zincblende indium monoarsenide, O dopant on an As site, q = +1 | HSE06 | smallest eigenvalue of the on-site force-constant matrix of O: 3.0 eV/Å² | intermediate principal on-site spring constant k_mid of oxygen: 9.5 eV/Å² | on-site IFC of O (stiffest axis): 9.5 eV/Å²
[Mn(H2O)6]²⁺(aq) + C3H4N2(aq) ⇌ [Mn(C3H4N2)(H2O)5]²⁺(aq) + H2O, ligand, in any protonation state: pyrazole | ωB97M-V/C-PCM//B3LYP-D4 with no outer waters (remark: the same calculation in ωB97M-V/SMD missed its lab check) | decadic logarithm of the complexation constant at 25 °C: 2.7
amorphous In-Ga-Zn-O (In:Ga:Zn = 3:1:1), In atom (bonded to 6 O at 2.15 to 2.40 Å), quenched sample no. 1, free of defects | r²SCAN (remark: such values missed their lab check, which had only other elements; a learned potential made the glass) | indium-115 quadrupolar coupling C_Q: 160 MHz | electric-field-gradient (EFG) asymmetry η: 0.69
O-site H (H_O) in a low-density amorphous InGaZnO4 model (5.53 g/cm³), mean across sites | HISS (remark: a learned potential made the glass; not checked against measurements; leaves out levels buried in the valence band, so may be too shallow; some of its traps are shallow in r2SCAN, and may ionise in a larger cell) | filled Kohn-Sham defect level relative to the conduction band minimum, charge -1: -1.57 eV